Computed values

[GGA-PBEsol] Ba2Zn2SiSn (P-6m2), (11-20) surface, 9.0 Å film: electron affinity χ = 3.06 eV
[TPSS] SnGe2Se2Te (Cmc2_1), (110) slab, 11.4-Å-thick slab: electron affinity χ = 3.59 eV